DFT results

crystal & symmetry & system & functional & result \\
\hline
orthorhombic ordered Sn$_{0.5}$Ge$_{0.5}$Te & Pmn2$_1$ & biaxially strained by +0.8% in the (010) plane & optB88-vdW & E$_{strain}$ 0.785 meV/atom; average in-plane normal stress (+ tensile, − compressive) 0.510 GPa \\
tetragonal AuMnSb & I$\bar{4}$m2 & - & DFT (PBEsol) & polycrystalline shear wave velocity 1.483 km/s; Debye temperature Θ$_D$ from the average sound velocity 179.8 K \\